crystal & symmetry & functional & remark & enthalpy of formation [eV/atom] & experiment \\
\hline
kotulskite (PdTe) & - & MACE-MPA-0 (machine-learned potential) & - & -0.38 & formation enthalpy -39 kJ/mol (298 K) \\
La$_3$Cu$_4$Sn$_4$ & I-43m & SevenNet-l3i5 (machine-learned potential) & - & -0.50 & - \\
MgZrPd$_2$ & Cmmm & revTPSS & doubtful: it includes the strain energy of another functional's geometry & -0.62 & - \\
ZrTi$_5$C$_4$ & P3m1 & MS1 & - & -0.71 & - \\
BaAuGa2 & Cmcm & PBEsol & - & -0.56 & - \\
TaRuN & P4/nmm & MACE-MPA-0 (machine-learned potential) & doubtful: it relaxed to a cell whose proportions differ from the given one's by over 8% & -0.63 & - \\
CdZn$_3$S$_2$Te$_2$ & R3m & MS2 & doubtful: it includes the strain energy of another functional's geometry & -0.47 & - \\
UBi & Pm-3m & rVV10 & - & -0.02 & UBi (Fm-3m): formation enthalpy -73.6 kJ/mol (298 K) \\